Simulation summary

Q: What does RPBE give for Ag diffusion along the coincidence interface of Cu(111) with Si-terminated 3C-SiC(111) (matched at 13:9 surface cells, rotated by 13.9°, SiC strained by -1.4% and -1.4%) (remark: the same calculation in r2SCAN missed its lab check; an idealized interface)?
A: The relative energy of substitutional Ag, referenced to the most stable Ag state there is 0.00 eV and the E(Ag_Cu + V_Cu pair) − E(most stable Ag state there) is 0.75 eV.

Task: estimate the RPBE result for intergranular diffusion of Ag along the Σ5 (001) twist grain boundary of fcc Cu (remark: the same calculation in r2SCAN missed its lab check).
Answer: relative energy of substitutional Ag, referenced to the most stable Ag state there 0.00 eV, E(Ag_Cu + V_Cu pair) − E(most stable Ag state there) 0.39 eV and interstitial or interstitialcy Ag defect energy, with the most stable Ag state there as zero 0.56 eV